{"formula": "N_3≡Si• centre close to the SiO₂/Si₃N₄ interface", "case": "6.8 Å into the amorphous Si3N4 from interface 1, total charge 0, reaction: Si-H → bare Si + H on a nearby anion", "xc": "HISS + transition-state theory with a kT/h prefactor", "remark": "one path at one site in one model; not checked against measurements", "common logarithm of the forward rate coefficient in s⁻¹, with zero-point correction, at 125 °C": -23.0, "common logarithm of the forward rate coefficient in s⁻¹, with zero-point correction, at 400 °C": -8.1, "log10 k_r (s⁻¹, ZPE-corrected, T = 125 °C)": 3.7, "log10 k_r (s⁻¹, ZPE-corrected, T = 400 °C)": 7.7}
{"formula": "amorphous In-Ga-Zn oxide (In:Ga:Zn = 2:3:1)", "case": "O atom (bonded to 1 In, 1 Ga and 1 Zn; 1.63 Å from the defect) at interstitial H (charge +1; as a hydroxyl; nearest metals Ga at 2.6 Å, Zn at 2.6 Å, In at 2.7 Å, In at 2.7 Å and In at 2.7 Å)", "xc": "r2SCAN", "remark": "such values missed their lab check; a learned potential made the glass; the structure isn't a minimum in HSE06; includes a lasting rearrangement of the glass", "electric quadrupole coupling constant C_Q of the O-17 nucleus [MHz]": -4.34, "asymmetry η_Q of the quadrupole coupling tensor": 0.61}
{"formula": "a-SnO₂", "case": "one triplet O2 molecule, at one cell's bottleneck, in a ring of 5 Sn and 5 O atoms, centred 1.43 Å from the nearest atom of the undisturbed glass, closest contact O to O 2.15 Å, at the transition state", "xc": "r2SCAN+rVV10", "remark": "a learned potential made the glass; the search can miss sites where the gas takes an electron or reacts", "highest harmonic eigenfrequency of the guest with the glass immobilised [cm^-1]": 1360, "2nd highest harmonic vibrational wavenumber of the guest in the rigid glass [cm^-1]": 370, "ω_harm of the guest (3rd highest mode, fixed host) [cm^-1]": 320, "4th highest harmonic frequency of the guest (host atoms fixed) [cm^-1]": 250, "5th highest harmonic frequency of the guest (host atoms fixed) [cm^-1]": 200}
{"formula": "gallium zinc oxide (amorphous, 2 Ga per 1 Zn)", "case": "Ga atom (bonded to 4 O at 1.82 to 1.88 Å), pristine structure from quench run 7", "xc": "HSE06 on r2SCAN geometries", "remark": "such values missed their lab check; a learned potential made the glass", "⁷¹Ga quadrupole coupling constant (C_Q) [MHz]": 14.1}
{"formula": "MoF₅ adsorbed on Si-terminated Mo₃Si(110) precovered with 7.4 Cl per nm²", "case": "A = 1.35 nm²", "xc": "r2SCAN+rVV10//rev-vdW-DF2", "remark": "the same calculation in rev-vdW-DF2 missed its lab check on clean surfaces; the layer rearranges into a higher form than its reference, and a lower one may exist; it may split as it lands; an adsorbed state may be short-lived", "ΔE_ads relative to the clean surface (positive = weaker adsorption) [eV]": 1.57}
{"formula": "beta-Si₃N₄", "case": "Ti–vacancy defect pair (Ti_{Si}–Va_{N}), N site with 3 Si ligands, mean bond length 1.74 Å, net spin moment 0 μB when the charge is -1 and 1 μB when it is -2, metastable geometry at charge -1", "xc": "DD-r2SCAN", "double acceptor level (-/2-) above E_v [eV]": 4.24, "double acceptor level (-/2-) below E_c [eV]": 2.71}
{"formula": "amorphous In-Ga-Zn-O (In:Ga:Zn = 4:2:3)", "case": "O atom (of those within 4 Å) whose 1s level changes most at an O vacancy (charge +2)", "xc": "r2SCAN with half a core hole", "remark": "such values missed their lab check; a learned potential made the glass; some sites aren't minima in HSE06; some sites include a lasting rearrangement of the glass", "onset energy of oxygen K-shell absorption (0.25 Mb crossing, 1 eV spectral broadening, calibrated with the measured ZnO peak, average of the 3 atoms with bonds to 3 In and 1 Zn) [eV]": 530.86, "mean O K-edge centroid energy for 24 sites (528–548 eV window, 1 eV broadening, calibrated against the experimental ZnO peak) [eV]": 538.61, "lowest O K-edge XAS centroid among 24 sites (528–548 eV window, 1 eV broadening, aligned to the experimental peak of ZnO) [eV]": 537.87, "normalized first moment of the O K-edge XAS over 528–548 eV (1 eV broadening, energy axis aligned to the experimental ZnO peak, highest of 24 sites) [eV]": 539.38, "1σ of the O K-edge XANES centroid (N = 24 sites) [eV]": 0.40, "centroid of the O K-edge X-ray absorption spectrum between 528 and 548 eV, broadened by 1 eV, aligned to the experimental peak of ZnO and averaged over the 5 sites where O is coordinated by 2 In, 1 Ga and 1 Zn [eV]": 538.76}
{"formula": "nitrided SiO₂ layer on (001)-oriented Si", "case": "Si atom (bonded to 1 O at 1.64 Å, 1 N at 1.74 Å and 2 Si at 2.34 to 2.36 Å; bonded to the added O; 1.2 Å into the Si from the interface) at a regular Si-Si bond with added O (charge 0; 1.1 Å into the Si from the interface) in a stack", "xc": "HSE06 ΔSCF", "remark": "atoms' shifts narrowly missed their lab check; one small model of the interface; the frozen core made Si's shifts 12% too large in test molecules", "Si 2p XPS chemical shift from the mean binding energy inside the defect-free silicon [eV]": 1.43}
{"formula": "Ge(100)(2×1) with two Cl atoms per dimer (one on each Ge)", "case": "etch step (*Ge)2(*GeCl)GeCl + HF(g) → (*Ge)2GeClF + *GeHCl (HF breaking the Ge-Ge dimer bond), in-plane cell area of 1.28 nm²", "xc": "r2SCAN+rVV10", "ZPE(TS) − ZPE(adsorbed reactant) [eV]": -0.06}
{"formula": "gaseous ReH3", "case": "name: rhenium trihydride", "xc": "binary-encounter-Bethe (BEB) theory on G0W0 levels//ωB97X-D3(BJ)", "remark": "not checked against measurements; a ground state's spin is unsure", "peak total electron-impact ionisation cross-section [Å²]": 7.65, "energy of the electron-impact ionisation cross-section maximum [eV]": 63}
{"formula": "O vacancy in the near-interface region of Al-doped HfO₂/SiO₂ on Si(001)", "case": "0.8 Å into the amorphous SiO2 from interface 2, the first interface of SiO2 with HfO2, total charge 0, reaction: Si-Si + H2O → Si-OH + H-Si", "xc": "RPBE + transition-state theory with a kT/h prefactor", "remark": "one path at one site in one model; an end point may not be fully relaxed; not checked against measurements", "common logarithm of the forward rate coefficient in s⁻¹, with zero-point correction, at 125 °C": -5.2, "common logarithm of the forward rate coefficient in s⁻¹, with zero-point correction, at 400 °C": 2.4, "log10 k_r (s⁻¹, ZPE-corrected, T = 125 °C)": -16.6, "log10 k_r (s⁻¹, ZPE-corrected, T = 400 °C)": -4.3}
{"formula": "added cobalt atom in amorphous SiO₂ of low density", "case": "net charge +1, Fermi energy at midgap, cell average over ground-state sites", "xc": "r2SCAN+rVV10 on r2SCAN geometries", "remark": "not checked against measurements; the glass is a bond-switching model", "solution energy with respect to elemental bulk Co [eV]": 2.61, "formation energy with μ_Co set to the energy of an isolated Co atom [eV]": -2.28}
{"formula": "hafnon (HfSiO₄)", "case": "substitutional La on the Hf site (La_{Hf}), charge +1, spin 1, about C1 symmetry, nucleus: O with 1 Si at 1.65 Å and 1 Hf at 2.09 Å, with the most spin, mean of 2 alike", "xc": "HSE06", "remark": "the defect's images may have set the spin's place", "¹⁷O isotropic hyperfine coupling constant [MHz]": -28.1, "anisotropic part b of the ¹⁷O hyperfine interaction (A∥ = a_iso + 2b) [MHz]": -45.9, "¹⁷O quadrupolar coupling constant C_Q [MHz]": -9.30, "asymmetry of the EFG tensor": 0.79, "spin-up minus spin-down electron count in the atom's Voronoi cell [electrons]": 0.561, "net s-electron spin within the atom's projector augmented-wave sphere [electrons]": 0.011}
{"formula": "metal-insulator-metal stack (amorphous HfO₂, TaN(001) electrodes, O excess of 4.8 atoms/nm²)", "case": "Al on Ta's site (in the electrode's outer plane; nearest its centre are Al at 0.0 Å, O at 1.8 Å and N at 1.9 Å) in a stack", "xc": "PBEsol on r2SCAN geometries", "remark": "atoms' shifts narrowly missed their lab check; one small model of the interface; the stack has a lower, rebuilt form", "defect-induced ΔE_B(Ta 4f) (initial state, one atom 3.5 Å from the defect center, lower of 2 distinct values there) [eV]": -0.02, "defect-induced ΔE_B(Ta 4f) (initial state, one atom 3.5 Å from the defect center, higher of 2 distinct values there) [eV]": 0.05, "defect-induced initial-state N 1s core-level shift for one atom 3.5 Å from the defect center [eV]": -0.03}
{"formula": "gallium zinc oxide (amorphous, 1 Ga per 1 Zn)", "case": "O atom (bonded to 2 Ga and 1 Zn; 2.97 Å from the defect) at an O vacancy holding two H (charge 0; as two H on metals; the missing O was bonded to 2 Ga and 1 Zn; nearest metals Ga at 1.7 Å, Ga at 2.9 Å, Ga at 3.1 Å, Zn at 3.6 Å and Ga at 3.7 Å)", "xc": "HSE06 on r2SCAN geometries", "remark": "such values missed their lab check; a learned potential made the glass; includes a lasting rearrangement of the glass", "electric quadrupole coupling constant C_Q of the O-17 nucleus [MHz]": 5.30}
{"formula": "Cl atom on Si-terminated IrSi(011) with axes b < a < c and an OH precoverage of 5.1 nm⁻²", "case": "A = 1.57 nm²", "xc": "optB88-vdW//rev-vdW-DF2", "remark": "the same calculation in rev-vdW-DF2 missed its lab check on clean surfaces", "adsorption energy ΔE_ads (exothermic negative) [eV]": -2.82, "ΔE_ads relative to the clean surface (positive = weaker adsorption) [eV]": 0.78}